DFT-PBEsol run on Mg3Al2O6 in R3m, -1.6% biaxial strain in the (0001) plane finished: E_strain = 5.744 meV/atom, mean in-plane stress (negative in compression) = -5.473 GPa
DFT-PBEsol run on YbMg2Sb2 in P-3m1, no. 164, +1.5% biaxial strain parallel to (0001) (remark: 4f levels left out) finished: E_strain = 3.737 meV/atom, mean in-plane stress (negative in compression) = 1.429 GPa
Stillinger-Weber (force field) run on Cd3ZnS2Se2 in Pm, no. 6, +1.5% uniaxial deformation along [010], cell otherwise fixed finished: E_strain = 1.976 meV/atom, σ (uniaxial, tension positive) = 1.679 GPa
PET-OMat-S+D3(BJ) (machine-learned potential) run on GeSiO4 in Cmmm, +2% uniaxial strain along [100] finished: E_strain = 4.809 meV/atom, σ (uniaxial, tension positive) = 8.541 GPa
DFT-r2SCAN run on Mg2Cd2SeTe3 in Cm, no. 8, uniaxial strain ∥ [001]: +0.8% finished: E_strain = 0.223 meV/atom, σ (uniaxial, tension positive) = 0.312 GPa
rigid-ion Morse (force field) run on Ti3SiO8 in C2/m, no. 12, +2% biaxial strain parallel to (001) finished: E_strain = 10.41 meV/atom, mean in-plane stress (negative in compression) = 8.239 GPa
DFT-PBEsol run on CaMgGe in F-43m, no. 216, -2% biaxial strain parallel to (111) finished: E_strain = 5.866 meV/atom, mean in-plane stress (negative in compression) = -1.827 GPa
MACE-MPA-0 (machine-learned potential) run on glaserite-type K3NaSe2O8 in P-3m1, no. 164, +3% uniaxial deformation along [1-100], cell otherwise fixed finished: E_strain = 2.315 meV/atom, σ (uniaxial, tension positive) = 1.389 GPa
PET-OMat-S (machine-learned potential) run on Fe2Co3Ni3 in P4mm, -2.25% uniaxial strain along [110] finished: E_strain = 4.652 meV/atom, σ (uniaxial, tension positive) = -6.279 GPa
DFT-r2SCAN run on Sc2InAl3Mg3O12 in Cm, no. 8, +1% biaxial strain parallel to (001) finished: E_strain = 1.902 meV/atom, mean in-plane stress (negative in compression) = 2.988 GPa
PET-MAD-S 1.6 (machine-learned potential) run on SnPbSi6 in R3m, no. 160, (0001) in-plane biaxial strain of -1.5%, no out-of-plane cell relaxation finished: E_strain = 6.041 meV/atom, mean in-plane stress (negative in compression) = -2.758 GPa
GFN1-xTB (tight binding) run on Ga2AlP2As in P3m1, no. 156, (0001) in-plane biaxial strain of -3.6%, no out-of-plane cell relaxation finished: E_strain = 32.56 meV/atom, mean in-plane stress (negative in compression) = -7.157 GPa